First-principles data

With BLYP, we obtain for a neutral Ta monovacancy (8-fold site) in gamma-Ta₅Si₃ (32-atom supercell) a DOS within ~0.4 eV of E_F of 0.666 states/eV per atom. In the lab, CdGa2Se4 (I-4) shows a static permittivity of 9.7 (in the basal plane). Calculations on defect chalcopyrite CdGa₂Se₄ with r2SCAN meta-GGA yield a static relative permittivity of 9.8. With r2SCAN+rVV10, we obtain for a sheet of ZnWO₄ (space group C2/c) (1 layer thick) an ionization potential of 7.94 eV. With DFT (PBEsol), we obtain for Ga substituting for Si in Zn2SiO4 (space group I-42d) (1 in 4) a largest on-site spin moment of 0.104 μ_B.